Calculated properties

[DFT (r2SCAN)] monoclinic Cu2CdSnSe2S2 in C2: mean phonon frequency = 159 cm-1, Debye temperature of the mean phonon frequency = 305 K, widest phonon gap = 33 cm-1, zero point energy = 29.5 meV/atom, isochoric specific heat at 298 K = 0.323 J/(g K)